At the r²SCAN+U (on a learned potential's structures, which DFT didn't relax again where its forces were small, with any size correction from that potential's own relaxations) level, monoclinic Li2FeO3 in P21/c, #14 (ion: Li, by: vacancy, directions: 1) shows a migration barrier for Li by vacancies along the easiest path of 0.73 eV.
According to r²SCAN, tetragonal Fe2Al3 in I4/mmm, #139 has a density of 5.15 g/cm³, a cohesive energy of 4.22 eV/atom and a states at Fermi level of 0.544 per eV per atom.